First-principles data

Calculations on the reaction CH3N(CH2)CH2* → CH3N(CH)CH2* + H* on Al/Rh-terminated RhAl(110) with RPBE//rev-vdW-DF2 yield an activation energy from the adsorbed reactant of 1.01 eV.
Calculations on CH2C(ads) → CHC(ads) + H(ads) on Si-terminated NbSi2(10-12) with RPBE//rev-vdW-DF2 yield an activation energy from the adsorbed reactant of 0.77 eV.
Calculations on CH3CH2C(ads) → CH3CHC(ads) + H(ads) on Si-terminated IrSi(011) (axes b < a < c) with RPBE//rev-vdW-DF2 yield an activation energy from the adsorbed reactant of 1.20 eV.
With RPBE//rev-vdW-DF2, we obtain for CH2CCHC(CH2)O* dissociation to CH2CCHCCH2* and O* on NiSi(010) with mixed Ni/Si termination (indexed with b < a < c) an activation energy from the adsorbed reactant of 1.03 eV.